Simulation summary

Pb4CdS5 (R-3m) | r2SCAN meta-GGA | formation energy per atom: -0.67 eV/atom